Ag4ScSn3Te8 [R-3m], (0001) surface by r2SCAN meta-GGA => E_surf 0.3 J/m²
Sr₁₀Ca₂Ga₄Al₁₀O₃₂Te (100) surface [I-4, no. 82] by r2SCAN meta-GGA => E_surf 1.0 J/m²
YHfOs4 [P63mc], (10-10) surface by r2SCAN meta-GGA => E_surf 2.6 J/m²
Th₂HgTe (111) surface [Fm-3m, no. 225] by r2SCAN+rVV10 (remark: perhaps lowered by a distortion) => E_surf 0.9 J/m²
Sc₂ZrTaOs₄ (312) surface [P4/mmm, no. 123] by r2SCAN meta-GGA => E_surf 3.0 J/m²
V3Ni2Si [Fd-3m], (331) surface, no spin by DFT (PBEsol) => E_surf 2.6 J/m²
B10O9N4 [P-6], (0001) surface, another cut by r2SCAN meta-GGA => E_surf 0.0 J/m²
TlAgCd₂Se₂S₂ (100) surface [Fmm2, no. 42] by r2SCAN meta-GGA => E_surf 0.4 J/m²
Lu₂InSi₂ (221) surface [P4/mbm, no. 127] by r2SCAN meta-GGA => E_surf 1.1 J/m²
NaInSe₂ (10-17) surface [R-3m, no. 166] by r2SCAN meta-GGA => E_surf 0.3 J/m²
CoNi₂Si₃ (001) surface [Cmmm, no. 65] by r2SCAN meta-GGA => E_surf 1.8 J/m²
Pt₄ZnGa₄Si₃ (110) surface [P-43m, no. 215] by r2SCAN meta-GGA => E_surf 1.2 J/m²